Compound; Symmetry; Functional; Result
CdCaSr4; P4/mmm; HSE06 hybrid DFT; V/N 47 Å³ per atom
ordered Mg0.25Cd0.75S0.5Se0.5; Fmm2; HSE06 hybrid DFT; "a 8.423 Å; cell parameter along the b axis 8.440 Å; c 11.92 Å; mass per unit volume 4.575 g/cm³; nearest-neighbor distance averaged over all atoms 2.527 Å"
VTa4B6; Cmmm; SOGGA11; heat of formation -0.7 eV atom⁻¹
GaCu8; I4/mmm; HSE06 hybrid DFT; V/N 12 Å³ per atom